Simulation summary

Task: estimate the r²SCAN result for an O atom (bonded to 1 In, 2 Ga and 1 Zn; 3.91 Å from the defect) at an O vacancy (charge 0; the missing O was bonded to 2 In and 2 Zn; nearest metals In at 2.1 Å, In at 2.1 Å, Zn at 2.5 Å, Zn at 2.6 Å and Ga at 3.7 Å) in reduced-density amorphous InGaZnO4 (ρ = 5.24 g cm⁻³) (remark: such values missed their lab check; a learned potential made the glass; includes a lasting rearrangement of the glass).
Answer: quadrupole coupling C_Q of ¹⁷O -2.82 MHz and field-gradient asymmetry η 0.73

Task: estimate the r²SCAN result for an O atom (bonded to 4 Zn; 2.96 Å from the defect) at interstitial H (charge -1; as a hydroxyl; nearest metals Zn at 2.4 Å, Zn at 2.4 Å, Zn at 2.6 Å, Zn at 2.8 Å and Zn at 2.9 Å) in amorphous In-Zn-O with In:Zn = 1:5 (remark: such values missed their lab check; a learned potential made the glass; it may ionize in a larger cell; metals trap two of the electrons, and in HSE06 such forms are almost never as stable as charge +1; includes a lasting rearrangement of the glass; the sign means little, as η is near 1).
Answer: quadrupole coupling C_Q of ¹⁷O 1.61 MHz and field-gradient asymmetry η 0.98

Task: estimate the LAK on r2SCAN geometries result for an O atom (bonded to 3 Ga; 2.56 Å from the defect) at interstitial H (charge -1; as H on metal; nearest metals Ga at 1.5 Å, Zn at 2.6 Å, Ga at 3.0 Å, Ga at 3.0 Å and Ga at 3.1 Å) in amorphous oxide with a metal composition of In:Ga:Zn = 1:3:2 (remark: such values missed their lab check; a learned potential made the glass; usually not the lowest form at this charge).
Answer: quadrupole coupling C_Q of ¹⁷O 4.61 MHz

Q: What does LAK on r2SCAN geometries give for an O atom (bonded to 2 Ga and 1 Zn; 3.49 Å from the defect) at an O vacancy (charge +2; the missing O was bonded to 2 In and 2 Ga; nearest metals In at 2.2 Å, In at 2.5 Å, Ga at 2.5 Å, Ga at 2.6 Å and In at 3.0 Å) in amorphous oxide with a metal composition of In:Ga:Zn = 2:1:1 (remark: such values missed their lab check; a learned potential made the glass; includes a lasting rearrangement of the glass)?
A: The quadrupole coupling C_Q of ¹⁷O is 3.69 MHz.

Task: estimate the r²SCAN result for an O atom (bonded to 4 In; 2.72 Å from the defect) at an O vacancy (charge +2; the missing O was bonded to 4 In; nearest metals In at 2.1 Å, In at 2.2 Å, In at 2.9 Å, In at 3.0 Å and In at 3.9 Å) in amorphous In2O3 (remark: such values missed their lab check; a learned potential made the glass).
Answer: quadrupole coupling C_Q of ¹⁷O 1.27 MHz and field-gradient asymmetry η 0.65

Task: estimate the LAK on r2SCAN geometries result for an O atom (bonded to 3 In and 1 Zn; 3.48 Å from the defect) at interstitial H (charge -1; as a hydroxyl; nearest metals In at 2.4 Å, In at 2.6 Å, In at 2.6 Å, In at 2.9 Å and In at 3.0 Å) in amorphous In-Zn-O with In:Zn = 5:1 (remark: such values missed their lab check; a learned potential made the glass; it may ionize in a larger cell; metals trap two of the electrons, and in HSE06 such forms are almost never as stable as charge +1; includes a lasting rearrangement of the glass).
Answer: quadrupole coupling C_Q of ¹⁷O 1.74 MHz

Task: estimate the LAK on r2SCAN geometries result for an O atom (bonded to 1 Ga and 3 Zn at 1.82 to 2.13 Å) in amorphous oxide with a metal composition of In:Ga:Zn = 1:1:4 (defect-free, melt-quenched sample 3) (remark: such values missed their lab check; a learned potential made the glass; the sign means little, as η is near 1).
Answer: quadrupole coupling C_Q of ¹⁷O -2.56 MHz

Task: estimate the HSE06 on r2SCAN geometries result for an O atom (bonded to 4 Zn; 3.91 Å from the defect) at interstitial H (charge +1; as a hydroxyl; nearest metals Zn at 2.4 Å, Zn at 2.4 Å, Zn at 2.5 Å, Zn at 2.9 Å and Zn at 2.9 Å) in amorphous In-Zn oxide (In:Zn = 1:3) (remark: such values missed their lab check; a learned potential made the glass).
Answer: quadrupole coupling C_Q of ¹⁷O 2.32 MHz

Q: What does r2SCAN with semicore states give for an O atom (bonded to 1 Ga and 3 Zn at 1.83 to 2.19 Å) in amorphous In-Ga-Zn oxide (In:Ga:Zn = 4:1:1) (defect-free, quenched sample 1) (remark: such values missed their lab check; a learned potential made the glass)?
A: The quadrupole coupling C_Q of ¹⁷O is -1.37 MHz.

Q: What does HSE06 on r2SCAN geometries give for an O atom (bonded to 4 In; 3.23 Å from the defect) at an O vacancy (charge 0; the missing O was bonded to 2 In and 1 Ga; nearest metals Ga at 1.6 Å, In at 2.0 Å, In at 2.6 Å, In at 2.9 Å and In at 3.7 Å) in amorphous In-Ga-O with In:Ga = 3:1 (remark: such values missed their lab check; a learned potential made the glass)?
A: The quadrupole coupling C_Q of ¹⁷O is 3.70 MHz.

Q: What does HSE06 on r2SCAN geometries give for an O atom (bonded to 1 In and 2 Zn; to 1 In and 3 Zn without the defect; 2.35 Å from the defect) at interstitial H (charge -1; as a hydroxyl; nearest metals In at 2.6 Å, In at 2.7 Å, In at 2.7 Å, Zn at 2.9 Å and Zn at 3.1 Å) in amorphous In-Zn-O with In:Zn = 1:1 (remark: such values missed their lab check; a learned potential made the glass; metals trap two of the electrons, and in HSE06 such forms are almost never as stable as charge +1; includes a lasting rearrangement of the glass)?
A: The quadrupole coupling C_Q of ¹⁷O is -4.53 MHz.

Q: What does LAK on r2SCAN geometries give for an O atom (bonded to 3 Ga; 2.58 Å from the defect) at an O vacancy holding one H (charge -1; as H on metal; the missing O was bonded to 4 Ga; nearest metals Ga at 1.9 Å, Ga at 2.1 Å, Ga at 2.2 Å, Ga at 2.3 Å and Ga at 3.2 Å) in amorphous Ga2O3 (remark: such values missed their lab check; a learned potential made the glass; metals trap two of the electrons, and in HSE06 such forms are almost never as stable as charge +1)?
A: The quadrupole coupling C_Q of ¹⁷O is 4.84 MHz.

Task: estimate the HSE06 on r2SCAN geometries result for an O atom (bonded to 1 In, 2 Ga and 1 Zn at 1.91 to 2.12 Å) in amorphous oxide with a metal composition of In:Ga:Zn = 3:2:1 (defect-free, melt-quenched sample 1) (remark: such values missed their lab check; a learned potential made the glass).
Answer: quadrupole coupling C_Q of ¹⁷O 2.59 MHz

Task: estimate the r2SCAN with semicore states result for an O atom (bonded to 1 Ga and 3 Zn at 1.97 to 2.26 Å) in amorphous Ga-Zn-O with Ga:Zn = 2:1 (defect-free, melt-quenched sample 2) (remark: such values missed their lab check; a learned potential made the glass).
Answer: quadrupole coupling C_Q of ¹⁷O 2.87 MHz

Q: What does HSE06 on r2SCAN geometries give for an O atom (bonded to 3 In and 1 Ga; 3.35 Å from the defect) at interstitial H (charge +1; as a hydroxyl; nearest metals In at 2.5 Å, In at 2.8 Å, In at 2.9 Å, In at 3.1 Å and In at 3.1 Å) in amorphous oxide with a metal composition of In:Ga:Zn = 3:1:1 (remark: such values missed their lab check; a learned potential made the glass)?
A: The quadrupole coupling C_Q of ¹⁷O is 3.09 MHz.

Q: What does r²SCAN give for an O atom (bonded to 4 In; 3.51 Å from the defect) at an O vacancy (charge 0; the missing O was bonded to 2 In and 1 Ga; nearest metals In at 1.7 Å, In at 1.7 Å, Ga at 2.6 Å, Ga at 3.1 Å and Ga at 3.3 Å) in amorphous In-Ga-O with In:Ga = 2:1 (remark: such values missed their lab check; a learned potential made the glass; it may ionize in a larger cell)?
A: The quadrupole coupling C_Q of ¹⁷O is -2.15 MHz and the field-gradient asymmetry η is 0.30.

Task: estimate the LAK on r2SCAN geometries result for an O atom (bonded to 1 In and 2 Ga; 2.78 Å from the defect) at interstitial H (charge -1; as H on metal; nearest metals Zn at 1.8 Å, In at 1.9 Å, Zn at 2.8 Å, Ga at 3.0 Å and Zn at 3.2 Å) in amorphous oxide with a metal composition of In:Ga:Zn = 1:2:1 (remark: such values missed their lab check; a learned potential made the glass; usually not the lowest form at this charge; includes a lasting rearrangement of the glass).
Answer: quadrupole coupling C_Q of ¹⁷O 3.50 MHz

Q: What does r2SCAN with semicore states give for an O atom (bonded to 2 In and 2 Zn at 1.99 to 2.23 Å) (the higher in coupling of 2 such) in amorphous oxide with a metal composition of In:Ga:Zn = 5:1:3 (defect-free, melt-quenched sample 4) (remark: such values missed their lab check; a learned potential made the glass)?
A: The quadrupole coupling C_Q of ¹⁷O is 2.93 MHz.

Task: estimate the r²SCAN result for an O atom (neighbours Zn at 1.92 Å (which has 3 O), Ga at 1.95 Å (3 O), Zn at 2.03 Å (4 O), In at 2.33 Å (6 O); 2.22 Å from the defect) at an O vacancy holding one H (charge -1; as H on metal; the missing O was bonded to 2 In, 1 Ga and 1 Zn; nearest metals In at 2.0 Å, Zn at 2.0 Å, Ga at 2.5 Å, In at 2.6 Å and Zn at 3.1 Å) in amorphous In-Ga-Zn oxide (In:Ga:Zn = 1:3:6) (remark: such values missed their lab check; a learned potential made the glass; the structure isn't a minimum in HSE06; metals trap two of the electrons, and in HSE06 such forms are almost never as stable as charge +1; includes a lasting rearrangement of the glass).
Answer: quadrupole coupling C_Q of ¹⁷O -1.09 MHz and field-gradient asymmetry η 0.62

Q: What does HSE06 on r2SCAN geometries give for an O atom (bonded to 2 Ga and 1 Zn at 1.83 to 2.00 Å) in amorphous In-Ga-Zn oxide (In:Ga:Zn = 2:3:1) (defect-free, quenched sample 1) (remark: such values missed their lab check; a learned potential made the glass)?
A: The quadrupole coupling C_Q of ¹⁷O is 4.35 MHz.

Q: What does HSE06 on r2SCAN geometries give for an O atom (bonded to 3 Ga; 2.18 Å from the defect) at an O vacancy holding two H (charge 0; as two H on metals; the missing O was bonded to 3 Ga; nearest metals Ga at 2.0 Å, Ga at 2.0 Å, Ga at 2.5 Å, Ga at 3.2 Å and Ga at 3.6 Å) in amorphous In-Ga-O with In:Ga = 1:5 (remark: such values missed their lab check; a learned potential made the glass)?
A: The quadrupole coupling C_Q of ¹⁷O is 7.82 MHz.

Task: estimate the LAK on r2SCAN geometries result for an O atom (bonded to 4 In; 2.96 Å from the defect) at interstitial H (charge -1; as H on metal; nearest metals In at 1.8 Å, Ga at 2.3 Å, Ga at 2.9 Å, In at 3.0 Å and Ga at 3.2 Å) in amorphous In-Ga-O with In:Ga = 1:1 (remark: such values missed their lab check; a learned potential made the glass; usually not the lowest form at this charge).
Answer: quadrupole coupling C_Q of ¹⁷O -3.31 MHz

Task: estimate the r²SCAN result for an O atom (bonded to 1 In, 1 Ga and 1 Zn at 1.82 to 2.26 Å) in amorphous oxide with a metal composition of In:Ga:Zn = 3:1:2 (defect-free, melt-quenched sample 2) (remark: such values missed their lab check; a learned potential made the glass).
Answer: quadrupole coupling C_Q of ¹⁷O 3.96 MHz and field-gradient asymmetry η 0.37

Q: What does HSE06 on r2SCAN geometries give for an O atom (bonded to 3 In; 3.95 Å from the defect) at interstitial H (charge -1; as a hydroxyl; nearest metals Zn at 2.3 Å, Ga at 2.4 Å, In at 2.6 Å, In at 2.6 Å and In at 2.9 Å) in amorphous In-Ga-Zn oxide (In:Ga:Zn = 10:1:1) (remark: such values missed their lab check; a learned potential made the glass; it may ionize in a larger cell; metals trap two of the electrons, and in HSE06 such forms are almost never as stable as charge +1; includes a lasting rearrangement of the glass)?
A: The quadrupole coupling C_Q of ¹⁷O is 5.45 MHz.